4H-SiC, defect pair of a Si-on-C antisite and Si-site vanadium, 4H polytype, charge 0, spin 1/2, on the quasi-cubic site of C and the quasi-cubic site of Si, about C1 symmetry, nucleus: C with 3 Si at 1.86 to 1.90 Å and 1 V at 1.90 Å, 1.9 Å from the atom with the most spin by HSE06 => isotropic ¹³C hyperfine coupling constant -18.3 MHz, dipolar ¹³C hyperfine coupling constant T (A∥ = a_iso + 2T) -2.03 MHz, spin-up minus spin-down electron count in the atom's Voronoi cell -0.041 electrons, site-projected net spin of s character (PAW sphere) -0.003 electrons, l = 1 component of the spin population in the atom's PAW sphere -0.030 electrons